Calculated properties

compound & space group & system & method & result \\
\hline
HfRuNiZn & Pmmm & - & optPBE-vdW & E_form -0.46 eV atom⁻¹ \\
TiSnPt2S7Te & Cm & - & GGA-PBEsol & aggregate shear-wave velocity VS 2.072 km s⁻¹; ΘD (elastic) 248.3 K \\
ScInS2 & R3m & - & TM & E_form -1.38 eV atom⁻¹ \\
ordered Mg0.75Zn0.25Se0.75Te0.25 & Pm & with the lattice vectors of Cd3ZnSe3Te & evGW0@r2SCAN & calculated band gap 3.30 eV \\
ordered Sn0.75Ge0.25 & C2/m & - & r²SCAN & density of states within about 0.4 eV of the Fermi energy 0.111 states/eV per atom \\
Tl2Ga2AlAs5 & R3m & - & mTASK & density of states within about 0.2 eV of the Fermi energy 0.019 states/eV per atom \\
Sr2CdPSb & Cmc21 & - & GGA-PBEsol & calculated direct gap Eg,dir 0.405 eV \\
SrLiN & I4mm & - & HSE & calculated band gap 1.85 eV \\